First-principles data

GGA-PBEsol run on Hf1 Mg1 Zn1 Zr1 (P4mm) finished: Debye temperature ΘD from the average sound velocity = 293.3 K
PET-OMat-S (machine-learned potential) run on Ba4 Bi4 Ca1 Sr3 (I-42m) finished: Debye temperature ΘD from the average sound velocity = 142.0 K
MACE-MPA-0 (machine-learned potential) run on O8 Pt3 Zn2 (C2/m) finished: Debye temperature ΘD from the average sound velocity = 251.0 K
r²SCAN run on Ag1 As3 Si2 (Cc) finished: Debye temperature ΘD from the average sound velocity = 318.2 K
GGA-PBEsol run on Mo2 Ru5 W1 (Fmm2) finished: Debye temperature ΘD from the average sound velocity = 476.5 K
PET-OMat-S (machine-learned potential) run on Zr2Ti3VN8 (Cm) finished: Debye temperature ΘD from the average sound velocity = 782.9 K
Stillinger-Weber (force field) run on S2 Se1 Te3 Zn6 (Cm) finished: Debye temperature ΘD from the average sound velocity = 282.3 K
SevenNet-0 (machine-learned potential) run on CoPTe (Pbca) finished: Debye temperature ΘD from the average sound velocity = 275.4 K